formula & system & functional & remark & interstitial segregation energy with respect to bulk WSi2 (negative if segregation is exothermic) [eV] \\
\hline
O in an interstitial position at the (211) twin GB of C11b WSi2 & energetically preferred interstitial position, 0.85 nm² of boundary area per solute atom & DFT (r2SCAN) & not checked against measurements & -2.28 \\
interstitial B at the coincidence interface of tetragonal WSi2(110) with Ti-terminated TiN(111) & most stable interstitial site, one solute atom per 0.71 nm², matched at 4:9 surface cells, rotated by 0.2°, TiN strained by 1.2% and 0.4% & DFT (r2SCAN) & not checked against measurements; an idealized interface, with no sites tried inside the TiN & -2.59 \\